Simulation summary

Within rev-vdW-DF2, atomic I adsorbed on Ru(0001) precovered with 0.6 cymene per nm² (1.59 nm² cell, cymene: p-cymene) is found to have a net Bader charge on the adsorbate of -0.18 e, a work function change on adsorption of -0.12 eV and a highest harmonic wavenumber of the adsorbate of 128 cm-1.
SiH₃Cl/CO-covered tetragonal WSi₂(112) (Si-terminated, 9.6 CO/nm²) (slab cell with a surface area of 1.24 nm²) was studied in rev-vdW-DF2 (remark: the surface itself rearranges; the layer rearranges into a lower form than its reference; an adsorbed state may be short-lived; the layer has a lower arrangement that the search missed; the search may have missed a lower arrangement of the layer; may include a further rebuilding of the surface; the layer is metastable), where its net Bader charge on the adsorbate equals 0.05 e, its work function change on adsorption equals -0.20 eV and its highest harmonic wavenumber of the adsorbate equals 2222 cm-1.